bare Au(111) surface, surface Au atom (bonded to 9 Au, and to Mo of the adsorbate; level with the adsorbate-free surface's top heavy atom; Au-Au 2.82 to 2.97 Å, Au-adsorbate Mo 3.12 Å) beside the adsorbed product of the step MoCl5 → MoCl4* + Cl*, at a coverage of 0.86/nm² by r²SCAN ΔSCF on r²SCAN+rVV10 geometries (remark: its lab check passed, but had no case like this; the real surface's full reconstruction is left out; the product may have lower forms) → BE(Au 4f7/2) relative to the Fermi edge with single-line experimental calibration 83.68 eV, gold 4f7/2 core-electron binding energy shift (ΔCEBE) from the same level in the substrate -0.26 eV, initial-state term of ΔE_B(Au 4f7/2) relative to the substrate line -0.25 eV, Au 4f7/2 final-state shift vs. the substrate line -0.01 eV